a substrate-free HfO2 film with a thickness of 6 cation layers, cut parallel to the (100) plane of the polar Pca21 crystal (polar c direction, nothing adsorbed, each 51 Å² 1×2 cell with 1 O vacancy and 1 Be in place of Hf, Be in the second cation plane from the top) was studied in PBEsol on r2SCAN+rVV10 geometries (remark: not checked against measurements), where its solution energy (taking up wurtzite BeO and giving off monoclinic HfO2) equals 1.230 eV per Be and its change on doping in the vacuum-level step (face near the dopants minus far face) equals 0.14 eV.